First-principles data

Crystal & Symmetry & Case & lab value & Theory & Work function [eV] \\
\hline
HfN & P6$_3$/mmc & (11-20) facet, 4.7 Å thick layer & HfN (Fm-3m): work function = 3.7 eV & HSE06 & 3.48 \\